Crystal, Space group, Case, Functional, Cell volume per atom [Å^3/atom]
Hf2S, No. 194, biaxially strained by +1.5% in the (0001) plane, rev-vdW-DF2, 19.5
Ni2SnSb, No. 187, -, r2SCAN+rVV10, 16.8
RbBeCl3, No. 36, -, r²SCAN, 27.1
ScAuS2, No. 160, -, r²SCAN, 20.6
HfSn2, No. 140, -, r2SCAN+D3(BJ)+SOC, 25.1
Ca2Ag5AuGa4, No. 71, -, HSE, 19.9
LiLu2RuO6, No. 14, -, HSE, 10.9
SnZrSi2O7, No. 5, -, MS-PBEl, 13.1